GGA-PBEsol predicts that monoclinic Ni2CoSi6 (space group C2/m) (remark: doubtful: it relaxed to a cell whose proportions differ from the given one's by over 8%) has a formation enthalpy of -0.53 eV per atom.
PBEsol+D3 predicts that the (100) surface of SrCaHgAs2 (space group Cmc21) (8.7 Å film) has an ionization energy of 3.68 eV.
rev-vdW-DF2 gives orthorhombic HgTl2Se2 (space group Pbam) a CBM effective mass of 0.30 m_0.
BLYP predicts that trigonal Ba2SeH2 (space group P-3m1) has a cell volume per atom of 29.0 Å³ per atom.
GGA-PBEsol gives hexagonal Mn (space group P6_3/mmc) a mean density of states in a window of roughly ±0.2 eV centred on E_F of 1.339 states/eV per atom.
MGGAC predicts that the (100) orthorhombic Ga3NPAs surface (space group Imm2) (7.4 Å thick film) has a conduction band minimum below the vacuum level of 4.56 eV.
r²SCAN+rVV10 predicts that a neutral Zn vacancy (site 5 of 5) in Cd5Zn5S8Se2 (space group Cm) (40-atom cell, from the pure elements) (remark: doubtful: it includes the strain energy of another functional's geometry) has an E_f of 4.50 eV.
MS1 gives BaSrLa2Ti4O12 (space group I4/mmm) (remark: doubtful: it includes the strain energy of another functional's geometry) a formation enthalpy of -3.36 eV per atom.
r²SCAN+rVV10 gives a lead-for-aluminum substitution in Heusler AlCo2Ti (1 in every 8 substituted) a mean density of states in a window of roughly ±0.4 eV centred on E_F of 0.334 states/eV per atom, a spin polarization ratio near the Fermi energy of 80.14 %, a total spin magnetic moment of the cell of 9.002 μ_B and a maximum spin magnetic moment on a single atom of 0.995 μ_B.
PET-OMat-S+D3(BJ) (machine-learned potential) predicts that Pd substituting for Si (site 2 of 2) in SiSe2 (space group P21/c) (1 in 8) has a substitution energy E_sub of 2.03 eV.
BEEF-vdW predicts that cubic TiCaF6 (space group Fm-3m) (remark: doubtful: it includes the strain energy of another functional's geometry) has a formation enthalpy of -3.75 eV per atom.
r²SCAN predicts that Ag substituting for Ir (next to 2 Fe, 8 Ir and 2 Pt) in FeIr6Pt (space group P4/mmm) (1 in 24) has an a-axis lattice constant of 3.850 Å, a unit-cell edge length c of 7.669 Å, an average distance from the impurity site to the 12 nearest atoms of 2.757 Å and a relative change in mean atomic volume of 0.522 %.
r²SCAN predicts that Co substituting for Ni (next to 2 In, 8 Ni and 2 Ta) in TaNi6In (space group P4/mmm) (1 in 24) has a substitution energy E_sub of 0.65 eV.
r²SCAN predicts that the (100) orthorhombic BiAlO4 surface (space group Cmmm) (9.7 Å thick film) has a mean nearest-neighbour (NN) spacing of 1.934 Å, a height difference between the highest and lowest nuclei in the film of 8.772 Å and a minimum distance between any two atoms of 1.839 Å.
HSE predicts that a selenium-for-vanadium substitution in monoclinic VLuO4 (space group C2/c) (1 in every 4 substituted) has an a-axis lattice constant of 4.997 Å, a unit-cell edge length c of 11.05 Å, an average distance from the impurity site to the 4 nearest atoms of 1.759 Å and a relative change in mean atomic volume of 1.001 %.
TPSS predicts that orthorhombic WAs (space group Cmcm) has a calculated VBM–CBM gap of 0.00 eV.
PBEsol+DMFT predicts that rhombohedral Al3AgTi2 (space group R-3m) has a largest persistent d-electron local moment in the paramagnet of 0.435 μ_B and a largest equal-time local magnetic moment of any d shell of 1.704 μ_B.
rev-vdW-DF2+U+SOC gives a germanium-for-gold substitution (site 1 of 2) in monoclinic AuKCl4 (space group P2_1/c) (1 in every 4 substituted) a total spin magnetic moment of the cell of 0.984 μ_B, a maximum spin magnetic moment on a single atom of 0.392 μ_B and a magnitude of the largest atomic orbital magnetic moment of 0.127 μ_B.
r²SCAN+D3(BJ) gives a hafnium-for-gallium substitution in beta-GaS (space group P6_3/mmc) (1 in every 16 substituted) a total spin magnetic moment of the cell of 1 μ_B and a maximum spin magnetic moment on a single atom of 0.260 μ_B.
HSE predicts that neutral interstitial tin in monoclinic SnGe2Si9 (space group Cm) (36-atom supercell, referenced to the pure elements) (remark: doubtful: it includes the strain energy of another functional's geometry) has an E_f of 4.27 eV.
GGA-PBEsol predicts that orthorhombic AlCuZn2Ca2 (space group Cmcm) has a B_0 of 61 GPa.
HSE predicts that a neutral Al-on-Fe antisite in CaFe2Al3 (space group Cmcm) (24-atom cell, from the pure elements) (remark: doubtful: it includes the strain energy of another functional's geometry) has an E_f of -0.10 eV.
MS-B86bl predicts that a neutral Ti vacancy (site 2 of 3) in SrPb2Ti3O9 (space group Pm) (30-atom cell, from the pure elements) (remark: doubtful: it includes the strain energy of another functional's geometry) has an E_f of 11.67 eV.
SG4 predicts that the (100) tetragonal BiAgRb2Cl6 surface (space group I4/m) (11.0 Å thick film) (remark: doubtful: it includes the strain energy of another functional's geometry) has a specific surface energy of 0.16 J/m2.
optB88-vdW predicts that a barium-for-titanium substitution in antiferrodistortive TiSrO3 (1 in every 8 substituted) has a total spin magnetic moment of the cell of 1.997 μ_B and a maximum spin magnetic moment on a single atom of 0.269 μ_B.
PBEsol+DMFT predicts that ScRuCoP2 (space group I-4m2) has a largest persistent d-electron local moment in the paramagnet of 0.117 μ_B, a largest equal-time local magnetic moment of any d shell of 1.417 μ_B and a ratio of the quasiparticle effective mass to the band mass of 1.152.
HSE predicts that a sulfur-for-phosphorus substitution (next to 3 Pd) in hexagonal PdPtLa2P2 (space group P-6m2) (1 in every 8 substituted) has a mean density of states in a window of roughly ±0.4 eV centred on E_F of 0.349 states/eV per atom.
HSE predicts that the (100) orthorhombic CuY2Mg2 surface (space group Ibam) (12.7 Å thick film) has a calculated VBM–CBM gap of 0.00 eV.
r²SCAN predicts that tetragonal Ru5TaSi4 (space group P4/mmm) has a cell volume per atom of 13.0 Å³ per atom.
GGA-PBEsol predicts that orthorhombic BaTeSeS (space group Pmm2) has a mean density of states in a window of roughly ±0.4 eV centred on E_F of 0.207 states/eV per atom and an energy of mixing ΔE_mix (reference states: BaTeSe2 and BaTeS2, both in space group P4mm) of 13.44 meV per atom.
GGA-PBEsol predicts that a lithium-for-gallium substitution (next to 6 Cd and 3 Gd) in trigonal GaCdGd (space group P31m) (1 in every 9 substituted) has an a-axis lattice constant of 7.173 Å, a unit-cell edge length c of 4.389 Å, an average distance from the impurity site to the 9 nearest atoms of 2.854 Å and a relative change in mean atomic volume of -0.056 %.
r²SCAN predicts that a neutral vacant oxygen site (2-fold site) in tetragonal Nb2Ta2SrO6 (space group P4/mmm) (33-atom supercell, referenced to the pure elements) has an E_f of 5.69 eV.